Computed values

Task: estimate the r²SCAN result for an O atom (bonded to 2 In and 1 Ga; 2.81 Å from the defect) at an O vacancy (charge +2; the missing O was bonded to 2 Ga and 1 Zn; nearest metals Zn at 2.3 Å, Ga at 2.5 Å, Ga at 2.7 Å, In at 3.3 Å and Ga at 3.8 Å) in low-density amorphous structure of InGaZnO4 at 5.24 grams per cubic centimetre (remark: not checked against measurements; a learned potential made the glass; includes a lasting rearrangement of the glass; without the cell's charged background, about 0.2 eV higher per unit of positive charge; with the core hole its sign may differ).
Answer: initial-state contribution to the O 1s binding energy shift from the average over O atoms in the defect-free film -0.24 eV and O 1s binding energy shift without final-state effects, relative to the same atom in the absence of the defect -0.27 eV